Calculated properties

Formula & Space group & System & Functional & Remark & net spin moment [μ_B/atom] \\
\hline
Co-Ag compound Co$_{2}$Ag & P$\bar{3}$m1, no. 164 & - & PBEsol & - & 1.1 \\
Zr-Ti-Co compound ZrTi$_{4}$Co & P4/mmm, no. 123 & (110) surface, 6.3 Å thick & PBEsol & - & 0.2 \\
Fe2CoPtNi2 & P4mm & (110) surface, 3.6 Å film & HSE06 & - & 1.8 \\
La$_{2}$Mn$_{2}$CGe$_{2}$ & C2/m, no. 12 & (010) surface, 6.1 Å thick & r2SCAN & - & 1.1 \\
Co-Ni-Cu compound CoNiCu$_{6}$ & R3m, no. 160 & - & r2SCAN & - & 0.3 \\
Pd$_{6}$Cu$_{5}$Ge (palladium copper germanide) & - & thin (010)-oriented layer, ≈13-Å-thick layer with the outermost Cu substituted by Ni, indices in the ordered crystal's lattice basis & r2SCAN & - & 0.2 \\
Zr$_{4}$VCN$_{4}$ & I4mm, no. 107 & (110) surface, 9.0 Å thick & PBEsol & doubtful: the cells may be in different spin or electronic states, so their differences needn't come from the stated change & 0.0 \\
Rh-Co compound RhCo & I4$_{1}$/amd, no. 141 & (110) surface, 9.0 Å thick & r2SCAN & - & 1.5 \\